{"formula": "RhZrSi(210) slab", "sg": "Pnma, orthorhombic", "xc": "DFT-r2SCAN", "work function [eV]": 4.38}
{"formula": "In₃Zr₁₀Sb₃(101̄0) slab", "sg": "P6̄2m, hexagonal", "xc": "DFT-r2SCAN", "work function [eV]": 4.19}
{"formula": "Pd4Ag3", "sg": "Immm", "case": "(017) surface", "xc": "DFT-r2SCAN", "work function [eV]": 4.91}
{"formula": "Cs₂Sb₃Te₆(101̄) slab", "sg": "C2/m, monoclinic", "xc": "r2SCAN+rVV10", "work function [eV]": 4.29}
{"formula": "MnTaSi(120) slab", "sg": "P6̄2m, hexagonal", "xc": "DFT-r2SCAN", "work function [eV]": 3.77}
{"formula": "PtLaSr(001) slab", "sg": "Pmmn, orthorhombic", "xc": "r2SCAN+rVV10", "work function [eV]": 2.45}
{"formula": "In₂Te(101̄0) slab", "sg": "P3̄m1, trigonal", "xc": "r2SCAN+rVV10", "work function [eV]": 3.89}
{"formula": "WAlB", "sg": "Cmcm", "case": "(010) surface", "xc": "DFT-r2SCAN", "work function [eV]": 3.37}
{"formula": "Sc₄As₃Se(201) slab", "sg": "Cmmm, orthorhombic", "xc": "DFT-r2SCAN", "work function [eV]": 3.66}
{"formula": "B2 GaRh(210) slab", "sg": "Pm3̄m, cubic", "xc": "DFT-r2SCAN", "work function [eV]": 4.59}
{"formula": "NaCu2S2", "sg": "P-3m1", "case": "(20-21) surface", "xc": "DFT-r2SCAN", "work function [eV]": 4.44}
{"formula": "ZrNbTe4", "sg": "C2/m", "case": "(100) surface", "xc": "DFT-r2SCAN", "work function [eV]": 4.81}
{"formula": "Ni3N", "sg": "P6322", "case": "(20-21) surface, no spin", "xc": "DFT-r2SCAN", "work function [eV]": 4.67}
{"formula": "Ni₂Hf₃Si₃(010) slab", "sg": "Cmcm, orthorhombic", "case": "spin polarization neglected", "xc": "DFT-r2SCAN", "work function [eV]": 3.48}
{"formula": "SnWTa₂(112) slab", "sg": "P4₂/mmc, tetragonal", "xc": "DFT-r2SCAN", "work function [eV]": 4.20}
{"formula": "IrSi₆₄(011̄2) slab", "sg": "R3̄m, rhombohedral", "xc": "DFT-r2SCAN", "work function [eV]": 4.84}